* CdO in Fm-3m, (001) surface, 14.1 Å film: DFT (r2SCAN) average nearest-neighbor distance ⟨dNN⟩ 2.358 angstrom, vertical distance between the film's topmost and bottommost nuclei 11.83 angstrom, minimum interatomic distance 2.350 angstrom